First-principles data

* rhombohedral InSc3O6 (space group R3): PBE E_f -3.02 eV/atom